First-principles data

AgH4WNSe4 (I-4, no. 82), on the lattice of AgH4WNS4
functional: HSE06+D3
average nearest-neighbor distance ⟨d_NN⟩: 1.760 Å
average first-shell bond length around the Se site: 2.325 Å

alpha-Ti3AlC2, +3% shear strain between [1-100] and [0001]
functional: r2SCAN
average nearest-neighbor distance ⟨d_NN⟩: 2.212 Å
shortest Al–neighbor distance in the first coordination shell: 2.838 Å
longest Al bond length in the first coordination shell: 3.069 Å

CdHfF6 (cadmium hafnium fluoride) (P4/mmm, no. 123), -2.25% biaxial strain in the (001) plane, other dimensions held
functional: r2SCAN
average nearest-neighbor distance ⟨d_NN⟩: 1.995 Å
shortest F–neighbor distance in the first coordination shell: 1.908 Å
longest F bond length in the first coordination shell: 2.048 Å

Lu2C2N4O (C2/c, no. 15), -1.5% biaxial strain in the (001) plane, other dimensions held
functional: HSE06
average nearest-neighbor distance ⟨d_NN⟩: 1.558 Å
shortest N–neighbor distance in the first coordination shell: 1.217 Å
longest N bond length in the first coordination shell: 1.225 Å

SrMgO4 (strontium magnesium oxide) (C2, no. 5), +1.5% biaxial strain in the (100) plane, other dimensions held
functional: HSE06
average nearest-neighbor distance ⟨d_NN⟩: 1.755 Å
shortest O–neighbor distance in the first coordination shell: 1.479 Å
longest O bond length in the first coordination shell: 1.479 Å

stannite Cu2HgSnTe4, +3% biaxial strain in the (100) plane, other dimensions held
functional: r2SCAN
average nearest-neighbor distance ⟨d_NN⟩: 2.697 Å
shortest Cu–neighbor distance in the first coordination shell: 2.635 Å
longest Cu bond length in the first coordination shell: 2.638 Å

intermetallic Ta6FeBi2 (P-62m, no. 189), on the lattice of Zr6FeBi2
functional: r2SCAN
average nearest-neighbor distance ⟨d_NN⟩: 2.713 Å
average first-shell bond length around the Ta site: 3.177 Å

In3AlAs2Sb2 (P-4m2), +3.6% uniaxial strain along [100], other dimensions held
functional: r2SCAN
average nearest-neighbor distance ⟨d_NN⟩: 2.691 Å
shortest In–neighbor distance in the first coordination shell: 2.691 Å
longest In bond length in the first coordination shell: 2.836 Å